First-principles data

Sc3Sb2Te (P63/mmc), neutral Te-on-Sc antisite (next to 6 Sb), 48-atom cell, from the pure elements; DFT (LDA) (remark: doubtful: it includes the strain energy of another functional's geometry); ΔE<sub>f</sub>: 4.5 eV
Hg<sub>3</sub>S<sub>2</sub>Se(010) (Cmc2<sub>1</sub>), 7.3-Å-thick slab; HISS+SOC; E<sub>vac</sub> − E<sub>VBM</sub>: 6.3 eV
Ag2SbAlS4 (P1), bromine incorporated on the sulfur sublattice (Br_{S}) (site 3 of 4), 1 in 16; rev-vdW-DF2; computed largest gap near E<sub>F</sub>: 0.879 eV; computed ε(lowest unoccupied) − ε(highest occupied): 0.000 eV
PtNi<sub>5</sub>(110) (P4/mmm), 7.3-Å-thick slab; hybrid DFT (HSE06); computed band gap: 0.0 eV
ordered Zr<sub>0.5</sub>Ti<sub>0.5</sub>Si<sub>0.5</sub>Ge<sub>0.5</sub> (Pm), V<sub>Si</sub><sup>×</sup> defect (next to 2 Ge, 3 Ti and 4 Zr), relative to the pure elements, supercell of 32 atoms; DFT-PBEsol; ΔE<sub>f</sub>: 2.5 eV
Ta<sub>3</sub>W<sub>2</sub>Mo(010) (Cmmm), 6.8-Å-thick slab; r²SCAN+SOC; specific surface energy: 3.1 J/m^2
InBi(11-20) (P-6m2), 5.1-Å-thick slab; AM05; workfunction: 3.4 eV
CsRbY2Se4 (P-6m2), (11-20) surface, 4.2 Å film; DFT (r2SCAN); specific surface energy: 0.4 J/m^2